Simulation summary

compound  space group  case  functional  remark  surface energy γ [J/m2]
AgSnSb (110) surface  F4̄3m  slab thickness = 9.5 Å  DFT (LDA)  doubtful: it includes the strain energy of another functional's geometry  0.67
CrNi₅ (101) surface  P4/mmm  slab thickness = 9.5 Å  SevenNet-l3i5 (machine-learned potential)  -  2.44